Si_{La}–F_{O} in hexagonal La2O3 (charge +1, spin 1/2, on the O site with 6 La at a mean 2.73 Å, about C1 symmetry, nucleus: F with 5 La at 2.55 to 2.89 Å, part of the defect, 2.73 Å from the atom with the most spin) was studied in r²SCAN on HSE06 geometries (remark: this charge is never the stable one; the cell is far too small for this state), where its Voronoi spin population of the atom equals 0.002 electrons.